First-principles data

| Compound | Symmetry | System | Functional | Remark | Result |
|---|---|---|---|---|---|
| hexagonal iridium monoboride | P-6m2, no. 187 | (11-20) surface, 13.6 Å film | HSE06 | doubtful: it includes the strain energy of another functional's geometry | surface energy 2.36 J/m2 |
| hexagonal Ti3Sn | - | - | AM05 | - | density of states within about 0.4 eV of the Fermi level 1.204 states/eV per atom |
| CmPd3 | - | (111) slab, about 7 Å thick, with Pb for the outermost Cm | PBEsol | - | work function 4.53 eV |
| GdIr2Si2 | I4/mmm | As substituting for Si, 1 in 10 | r2SCAN | not the ground state | substitution energy 1.03 eV |
| trigonal H2P2ZrO6 | P-3, no. 147 | - | r²SCAN+D3(BJ) | - | electron effective mass 1.16 m_e |
| tetragonal lithium fluoride | I4/mmm, no. 139 | neutral V_F, under -1.6% of biaxial strain in the (001) plane, 32-atom cell | r²SCAN+D4 | - | net spin moment of the cell 1 μB; largest spin moment on one atom 0.012 μB |
| NiCu2Al2 | - | (0001) slab, about 10 Å thick (on the ordered crystal's own axes), with Mn for the outermost Al | HSE06 | - | largest spin moment on one atom 4.207 μB |
| PuOs2Si2 | I4/mmm | - | r2SCAN | - | density of states within about 0.2 eV of the Fermi level 0.773 states/eV per atom; spin polarisation near the Fermi level 17.87 %; largest spin moment on one atom 5.020 μB |